At the r2SCAN meta-GGA level, RuAl in Pm-3m (in tension along [221], other stresses relaxed) (remark: run without spin, though a magnetic state lies lower at the highest stress) shows a length of the most stretched Ru–Al bond at 12.5% tensile strain of 2.887 Å.